Formula & Space group & System & Method & Remark & Result \\
\hline
HfAu & Pmma & - & HSE06 & doubtful: it relaxed to a cell whose proportions differ from the given one's by over 8% & D(E) averaged from about 0.4 eV below to about 0.4 eV above E$_{F}$ 0.780 states/eV per atom \\
monoclinic KRbS4Sb2 & C2 & Sn_Sb (site 2 of 2), 1 in 8 & LDA & - & total spin moment m$_{s}$ of the cell 1 μB; highest spin moment of any atom 0.316 μB \\
HfZr$_{2}$TiSe$_{8}$ & P3m1 & In atom occupying a Zr lattice site (site 1 of 2), 1 in 8 & PET-OMAD-S+D3(BJ) (machine-learned potential) & - & energy of substitution 3.7 eV \\
Sc6NiGa5 & Cmmm & (010) surface, 20.8 Å film & r2SCAN+rVV10 & doubtful: it includes the strain energy of another functional's geometry & surface energy per unit area 1.4 J/m^2 \\
Pt$_{3}$Sb$_{2}$ & Ibam & - & LDA & doubtful: it includes the strain energy of another functional's geometry & formation energy -0.2 eV atom⁻¹ \\
W$_{2}$SnS$_{4}$Se$_{2}$ & - & two-dimensional crystal & PBEsol & doubtful & conduction band minimum below the vacuum level 5.1 eV \\
LaAuAgGe$_{2}$ & I-4m2 & - & PET-MAD-S 1.6 (machine-learned potential) & - & formation energy -0.6 eV atom⁻¹ \\
La$_{3}$ScZn$_{4}$ & P4/mmm & (110) facet, 4.9 Å film & PET-MAD-S 1.6 (machine-learned potential) & - & surface energy per unit area 0.9 J/m^2 \\
InGa$_{2}$Te$_{4}$ & I-4 & neutral Ga-on-In antisite defect, 35-atom cell, from the pure elements & MS0 & doubtful: it includes the strain energy of another functional's geometry & energy of formation 0.0 eV \\
Mg$_{4}$TeS$_{3}$O$_{16}$ & P-43m & - & PBEsol & - & threshold energy for strong absorption (10 per micrometer) 4.691 eV; reflectance R at λ = 589 nm 3.575 %; index of refraction n for 589 nm light 1.466; absorption index k at 589 nm 0.000; index of refraction n for 193 nm light 1.590; absorption index k at 193 nm 0.013 \\
Sn$_{4}$O$_{3}$Se$_{3}$Te$_{2}$ & Pm & - & PBEsol & - & D(E) averaged from about 0.4 eV below to about 0.4 eV above E$_{F}$ 0.224 states/eV per atom \\
La$_{4}$MnOSe$_{6}$ & P6$_{3}$mc & Hf atom occupying a La lattice site (site 1 of 2), 1 in 8 & PBEsol+U & doubtful: the moment doesn't fit the electron count, so bands are partly filled on this k-mesh & total spin moment m$_{s}$ of the cell 9.237 μB; highest spin moment of any atom 4.516 μB \\